DFT results

Formula; Symmetry; System; Functional; Remark; Result
amorphous In-Ga-Zn oxide (In:Ga:Zn = 1:1:2); -; O atom (bonded to 1 In and 2 Zn at 1.95 to 2.05 Å), defect-free, quenched sample 6; LAK on r2SCAN geometries; "such values missed their lab check; a learned potential made the glass"; oxygen-17 quadrupolar coupling C_Q 5.03 MHz
a 4-layer stack of BN in Ab Ca Ab Ba stacking; -; sites lettered from the bottom, anions in capitals; rev-vdW-DF2 with spin-orbit coupling; not checked against measurements; "avg. ESP at layer 2 atoms minus avg. ESP at layer 1 atoms (bottom-up numbering) -103.0 mV; avg. ESP at layer 3 atoms minus avg. ESP at layer 2 atoms (bottom-up numbering) 134.0 mV; avg. ESP at layer 4 atoms minus avg. ESP at layer 3 atoms (bottom-up numbering) -24.1 mV"
a Si dangling bond (backed by two O and one Si) near the interface of SiO2 on Si(001) (model 2); -; 0.9 Å into the amorphous SiO2 from interface 1, total charge 0, reaction: Si• + H2O → Si-OH + H; RPBE; "one path at one site in one model; the bonds that change differ from those named; not checked against measurements"; "transition-state energy relative to the isolated neutral dangling bond and gas-phase H2O 0.83 eV; energy of the final state with respect to the neutral dangling bond plus free H2O 0.42 eV"
an adlayer of N(CH3)2 on N/Ti-terminated TiN(100); -; 1.07 nm² cell; RPBE//rev-vdW-DF2; "not checked against measurements; the surface itself rearranges; a forced packing, past saturation"; average formation energy per adsorbate at a coverage of 7.5 nm⁻², relative to gas-phase CH4, NH3 and H2 4.36 eV
alpha-quartz SiO2; P3221; pair made of substitutional F on the O site and substitutional F on the O site, charge -1, spin 1/2, about C1 symmetry, nucleus: Si with 1 F at 1.65 Å, 2 O at 1.70 Å and 1 Si at 2.35 Å, part of the defect and with the most spin; DD-PBE0 on HSE06 geometries; "this charge is never the stable one; the isotropic part lacks core polarization"; "isotropic part of the ²⁹Si hyperfine tensor -602 MHz; ²⁹Si anisotropic hyperfine parameter b (with A∥ = a + 2b) -43.1 MHz"
hydrogen substituting for oxygen (H_O) in amorphous InGaZnO4 generated with a cooling rate of 3 K/ps; -; mean over 3 sites with 1 In + 1 Ga + 2 Zn around the site; HSE; "a learned potential made the glass; not checked against measurements; in r2SCAN it would probably ionise first at some sites"; lowest activation energy for one-step transfer of H from metal to oxygen forming OH, charge +1 1.49 eV
Ru; P63/mmc; [-12-10]-oriented step edge, as found on vicinal surfaces inclined toward (0001), on the (10-11) face, (20-23) vicinal slab, no reconstruction, step height 1 layer, terrace width 10.8 Å, short first interlayer spacing on the terrace, second-lowest-energy step-edge termination (PBEsol), minimum coordination number 7 at Ru, evaluated at the Ru site of coordination number 7 within 3.15 Å; GGA-PBEsol; -; "outward displacement from the bulk position normal to the vicinal surface -0.13 Å; mean bond strain with respect to the bulk crystal -2.4 %; occupied d-band center relative to the Fermi level -2.51 eV"
single gas-phase pair of neutral H and Mo atoms; -; lowest electronic state found, relative to the separated-atom limit; scalar-relativistic MP2; "not checked against measurements; less sure, as one determinant describes the pair poorly"; pair potential V(r) at r = 0.05 Å 8004.7 eV